DFT results

Compound	Space group	Theory	Result
C11H8CdClN3S	P-1, #2	r²SCAN+rVV10	density of states effective mass for electrons 7.9 m_e; CB effective density of states at 300 K 5.6e+20 cm^-3; splitting between the lowest and second-lowest conduction bands 0.10 eV; valence-band hole effective mass 5.9 m_e; density of states effective mass of holes 6.0 m_e; hole effective density of states (Nv) at 300 K 3.7e+20 cm^-3
C2H2F5N3S	P21/c, #14	r²SCAN+rVV10	density of states effective mass for electrons 1.8 m_e; CB effective density of states at 300 K 6.1e+19 cm^-3; splitting between the lowest and second-lowest conduction bands 0.19 eV; valence-band hole effective mass 14 m_e; density of states effective mass of holes 9.8 m_e; hole effective density of states (Nv) at 300 K 7.8e+20 cm^-3
CsBaTiF6	Imma	r²SCAN+U	density of states effective mass for electrons 9.7 m_e; CB effective density of states at 300 K 7.5e+20 cm^-3; E(next same-spin CB) − E(lowest CB) 0.12 eV; energy distance to the bottom of the conduction band of opposite spin 0.63 eV; valence-band hole effective mass 32 m_e; density of states effective mass of holes 12 m_e
potassium bismuth copper chloride (KBiCuCl6)	C2, #5	r²SCAN+rVV10	density of states effective mass for electrons 3.6 m_e; CB effective density of states at 300 K 1.7e+20 cm^-3; E(next same-spin CB) − E(lowest CB) 2.99 eV; energy distance to the bottom of the conduction band of opposite spin 3.00 eV; valence-band hole effective mass 7.5 m_e; density of states effective mass of holes 5.3 m_e
neodymium vanadium oxide (NdVO3)	P-1, #2	r²SCAN+U	density of states effective mass for electrons 8.5 m_e; CB effective density of states at 300 K 6.3e+20 cm^-3; E(next same-spin CB) − E(lowest CB) 0.00 eV; valence-band hole effective mass 7.4 m_e; density of states effective mass of holes 12 m_e; hole effective density of states (Nv) at 300 K 1e+21 cm^-3
Mg2NCl	R-3m, #166	r²SCAN	density of states effective mass for electrons 0.27 m_e; CB effective density of states at 300 K 3.6e+18 cm^-3; splitting between the lowest and second-lowest conduction bands 2.92 eV; valence-band hole effective mass 1.8 m_e; density of states effective mass of holes 5.0 m_e; hole effective density of states (Nv) at 300 K 2.8e+20 cm^-3
Rb3HoP2O8	P-3m1, #164	r²SCAN	density of states effective mass for electrons 0.46 m_e; CB effective density of states at 300 K 7.9e+18 cm^-3; splitting between the lowest and second-lowest conduction bands 0.56 eV; valence-band hole effective mass 5.7 m_e; density of states effective mass of holes 12 m_e; hole effective density of states (Nv) at 300 K 1.1e+21 cm^-3
strontium calcium selenide (SrCaSe2)	P4/nmm, #129	r²SCAN+rVV10	density of states effective mass for electrons 0.87 m_e; CB effective density of states at 300 K 2e+19 cm^-3; splitting between the lowest and second-lowest conduction bands 0.00 eV; valence-band hole effective mass 0.80 m_e; density of states effective mass of holes 1.4 m_e; hole effective density of states (Nv) at 300 K 4.4e+19 cm^-3
FeSnF6·6H2O	R-3	r²SCAN+U+rVV10	density of states effective mass for electrons 0.53 m_e; CB effective density of states at 300 K 9.7e+18 cm^-3; E(next same-spin CB) − E(lowest CB) 1.55 eV; energy distance to the bottom of the conduction band of opposite spin 0.04 eV; density of states effective mass of holes 26 m_e; hole effective density of states (Nv) at 300 K 3.3e+21 cm^-3
lithium cerium fluoride (LiCeF5)	I41/a, #88	r²SCAN	density of states effective mass for electrons 41 m_e; CB effective density of states at 300 K 6.5e+21 cm^-3; splitting between the lowest and second-lowest conduction bands 0.00 eV; valence-band hole effective mass 18 m_e; density of states effective mass of holes 20 m_e; hole effective density of states (Nv) at 300 K 2.3e+21 cm^-3
sodium terbium bismuth sulfide (Na4Tb3BiS8)	R-3m, #166	r²SCAN	density of states effective mass for electrons 1.1 m_e; CB effective density of states at 300 K 3e+19 cm^-3; splitting between the lowest and second-lowest conduction bands 0.00 eV; valence-band hole effective mass 1.3 m_e; density of states effective mass of holes 5.4 m_e; hole effective density of states (Nv) at 300 K 3.1e+20 cm^-3
EuLiP3O9	P-1, #2	r²SCAN	density of states effective mass for electrons 0.33 m_e; CB effective density of states at 300 K 4.8e+18 cm^-3; E(next same-spin CB) − E(lowest CB) 1.43 eV; energy distance to the bottom of the conduction band of opposite spin 0.14 eV; density of states effective mass of holes 48 m_e; hole effective density of states (Nv) at 300 K 8.5e+21 cm^-3
rubidium potassium lead antimonide (RbKPb2Sb2)	P3m1, #156	r²SCAN+rVV10	density of states effective mass for electrons 0.99 m_e; CB effective density of states at 300 K 2.5e+19 cm^-3; splitting between the lowest and second-lowest conduction bands 0.07 eV; valence-band hole effective mass 0.36 m_e; density of states effective mass of holes 1.2 m_e; hole effective density of states (Nv) at 300 K 3.2e+19 cm^-3
RbNa2NpCl6	R3	r²SCAN+rVV10	density of states effective mass for electrons 23 m_e; CB effective density of states at 300 K 2.8e+21 cm^-3; E(next same-spin CB) − E(lowest CB) 0.11 eV; energy distance to the bottom of the conduction band of opposite spin 0.78 eV; density of states effective mass of holes 22 m_e; hole effective density of states (Nv) at 300 K 2.6e+21 cm^-3
CoGaV3Se8	R3m	r²SCAN	density of states effective mass for electrons 18 m_e; CB effective density of states at 300 K 1.9e+21 cm^-3; E(next same-spin CB) − E(lowest CB) 0.06 eV; valence-band hole effective mass 2.1 m_e; density of states effective mass of holes 6.6 m_e; hole effective density of states (Nv) at 300 K 4.2e+20 cm^-3
Bi3AlSb2O11	Pc	r²SCAN	density of states effective mass for electrons 3.5 m_e; CB effective density of states at 300 K 1.6e+20 cm^-3; splitting between the lowest and second-lowest conduction bands 0.00 eV; valence-band hole effective mass 6.4 m_e; density of states effective mass of holes 5.4 m_e; hole effective density of states (Nv) at 300 K 3.2e+20 cm^-3